First-principles data

amorphous indium gallium zinc oxide with an atomic ratio of In:Ga:Zn = 1:2:1, Ga atom (neighbours O at 1.85, 1.88 and 1.93 Å; nearest metal Ga at 3.09 Å; 1.75 Å from the defect) with the most spin in its sphere at an O vacancy holding one H (charge 0; as H on metal; the missing O was bonded to 1 In, 2 Ga and 1 Zn; nearest metals Ga at 1.8 Å, In at 1.9 Å, Zn at 2.6 Å, Ga at 2.6 Å and In at 3.6 Å) by DFT (r2SCAN) (remark: a learned potential made the glass; this form is never the stable one in HSE06) → net s spin on the atom (in its PAW sphere) 0.088 electrons, net p spin on the atom (in its PAW sphere) 0.089 electrons, net d spin on the atom (in its PAW sphere) 0.006 electrons